diamond (carbon), substitutional Ru dopant, neutral; r2SCAN + T-matrix and Boltzmann transport (remark: this method missed its lab check); concentration of defects at which the phonon thermal conductivity at room temperature falls by 10%: 1.4e+18 cm^-3; concentration of defects at which the phonon thermal conductivity at room temperature falls by 50%: 2.2e+19 cm^-3